Calculated properties

bare NiSi (010) substrate (Pnma axes, b < a, c), surface Ni atom (bonded to 4 Si, and to P of the adsorbate; 0.2 Å above the adsorbate-free surface's top heavy atom) beside intact adsorbed PH3, coverage 0.89 per nm² | PBEsol ΔSCF on r²SCAN+rVV10 geometries (remark: its lab check passed, but had no case like this; the thin slab distorts; the surface is metastable, as it has a lower form; at best metastable, as a reacted form is lower) | Ni 2p3/2 relative binding energy (substrate line set to zero) -0.38 eV